With DFT-r2SCAN, we obtain for a Ga atom (bonded to 4 O at 1.89 Å) in amorphous In-Ga-Zn oxide (In:Ga:Zn = 2:3:1) (defect-free, quenched sample 1) (remark: such values missed their lab check; a learned potential made the glass) a NQCC C_Q for Ga-71 of -20.7 MHz and an asymmetry ηQ of the quadrupole coupling tensor of 0.23.
Calculations on tetragonal ZrO2 in P42/nmc with La at 6.25% and Y at 6.25% of the cation sites and O vacancies at 3.12% of the O sites for charge neutrality (stress-free, one quasi-random Zr28La2Y2O62 cell) with DFT-HSE06 (remark: not checked against measurements) yield a calculated band-gap energy (counting any defect levels) of 5.56 eV.
Calculations on anatase-structured TiO2 ((112) film at +0.5% biaxial strain, space group C2/c, the ideal anatase cell's axes a ≤ b, single domain at 0 K and fixed strain) with DFT-PBEsol (remark: the same calculation in r2SCAN+rVV10 missed its lab check) yield a mean zero-frequency dielectric permittivity ε(0) of 53.2, a static k value in the film thickness direction of 54.2, a static κ along the a axis of 64.9, a static dielectric tensor component εbb of 64.9 and a static permittivity parallel to the c axis of 30.0.
Calculations on the reaction O-WF5* + H2O2 → O-WF4(OOH)* + HF (co-reactant's ligand exchange; following O-H* + WF6 → O-WF5* + HF; the grafted W is bonded to one O of the surface) on α-cristobalite SiO2(101) with single silanols (one OH per surface Si) at 4.9 per nm² (1.63 nm² cell) with r2SCAN+rVV10 (remark: this method missed its lab check on barriers; a lower path may exist) yield an activation barrier from the adsorbed state of 0.80 eV, an ETS − E(separated reactants) of 0.05 eV, an activation energy of the reverse reaction starting from the adsorbed products of 0.01 eV and a maximum uphill energy along the full pathway through desorption, from any state to any later one of 1.06 eV.
With r2SCAN+rVV10, we obtain for Mg/Zr co-substituted wurtzite GaN with cation-site fractions of 16.7% Mg and 16.7% Zr ((0001) film at +2% biaxial strain, one quasi-random Ga32Mg8Zr8N48 cell) an average QTAIM atomic charge of Ga of 1.64 e, an average QTAIM atomic charge of Mg of 1.70 e, an average QTAIM atomic charge of Zr of 2.31 e and an average QTAIM atomic charge of N of -1.76 e.
Calculations on a free-standing (001) slab of polar orthorhombic (Pca21) HfO2 with 8 cation layers (polar axis c, with 1 × (OH⁻ added on the positive face and H⁺ added on the negative face) per 26 Å² cell) with r2SCAN+rVV10 (remark: not checked against measurements) yield a surface energy per unit area (mean of both faces, relative to the crystal and free H2O at 0 K) of 1.57 J/m2, an E_form from bulk monoclinic P21/c and free molecular H2O at 0 K of 365.6 meV per cation and an energy of the parent bulk crystal relative to the bulk monoclinic (P21/c) phase of 44.8 meV per cation.
With dielectric-dependent range-separated hybrid r2SCAN, we obtain for freestanding monolayer 2H-MoTe2 with OH at the Te site (remark: the defect holds the carrier little better than the perfect sheet does; such values missed their lab check) a (-/2-) defect level above the top of the valence band of 2.16 eV, a (-/2-) defect level below the bottom of the conduction band of -0.25 eV and a (-1/-2) charge transition level relative to the vacuum level of -3.24 eV.
Calculations on the gas-phase dissociative ionization e⁻ + RuCp(allyl)(CO) → RuCp(CO) + allyl⁺ + 2 e⁻ with PBE0-D3(BJ)//ωB97X-D3(BJ) (remark: not checked against measurements) yield a thermochemical onset at 0 K of 11.72 eV.